Al3Ni2 (P-3m1), Sn dissolved, rich limits from the elemental reference phases or the onset of spontaneous vacancy formation, neglecting secondary compound phases by optB86b-vdW on r2SCAN geometries (remark: the same calculation in r2SCAN missed its lab check; this route is in doubt) -> equilibrium activation energy of diffusion by Ni vacancies, from its most stable site (Ni-rich) 6.61 eV, equilibrium activation energy of diffusion by Al vacancies, from its most stable site (Ni-rich) 2.45 eV, equilibrium activation energy of diffusion by Ni vacancies, from its most stable site (Al-rich) 2.49 eV, equilibrium activation energy of diffusion by Al vacancies, from its most stable site (Al-rich) 3.48 eV